Mg<sub>2</sub>SiGeN<sub>4</sub> [No. 7] was studied in optB88-vdW (remark: doubtful: it includes the strain energy of another functional's geometry), where its E<sub>form</sub> equals -1.05 eV/atom.
Within PET-OMat-S (machine-learned potential), CsRbLi2S2 [P4mm] is found to have an E<sub>form</sub> of -1.19 eV/atom.
Within r2SCAN meta-GGA, SrPtO<sub>3</sub> [No. 63] is found to have an E<sub>form</sub> of -1.72 eV/atom.
Hf<sub>2</sub>SnS<sub>3</sub>Te<sub>3</sub> [No. 156] was studied in HSE06 hybrid DFT (remark: doubtful: it includes the strain energy of another functional's geometry), where its E<sub>form</sub> equals -0.91 eV/atom.
Within AM05, Sc<sub>4</sub>Nb<sub>4</sub>Sn<sub>3</sub>Ge [No. 107] (remark: doubtful: it includes the strain energy of another functional's geometry) is found to have an E<sub>form</sub> of -0.50 eV/atom.
Within HSE06 hybrid DFT, NiGaAs [F-43m] (remark: doubtful: it includes the strain energy of another functional's geometry) is found to have an E<sub>form</sub> of -0.33 eV/atom.
gallium(II) sulfide [No. 194] was studied in RPA@r2SCAN, where its E<sub>form</sub> equals -0.45 eV/atom. As measured, GaS (hexagonal, P63/mmc) has a formation enthalpy of -1.084 eV/atom (298 K).
Within r2SCAN+rVV10, GaAl<sub>3</sub>As<sub>2</sub>PSb [No. 8] is found to have an E<sub>form</sub> of -0.46 eV/atom.